Calculated properties

[SevenNet-0 (machine-learned potential)] La5In [P4/mmm] (remark: doubtful: it relaxed to a cell whose proportions differ from the given one's by over 8%): heat of formation = -0.17 eV/atom
[MACE-MPA-0+D3(BJ) (machine-learned potential)] anticotunnite Na2S: heat of formation = -1.17 eV/atom [lab value: Na2S (cubic, Fm-3m): formation enthalpy -372 kJ/mol, or -1.29 eV/atom (298 K)]
[PBEsol] Mg3Rh3Ge [R-3m]: heat of formation = -0.51 eV/atom
[LDA] SrAl4 [I4/mmm]: heat of formation = -0.25 eV/atom
[AM05] BaAu2HfSe3S [P1] (remark: doubtful: it includes the strain energy of another functional's geometry): heat of formation = -0.97 eV/atom
[LDA] ordered In0.75Ga0.25As [Pmm2] (remark: doubtful: it includes the strain energy of another functional's geometry): heat of formation = -0.21 eV/atom
[r2SCAN+SOC] Ta4Ti2C3 [P31m]: heat of formation = -0.74 eV/atom
[HSE06] MgPt2In [Cmcm]: heat of formation = -0.82 eV/atom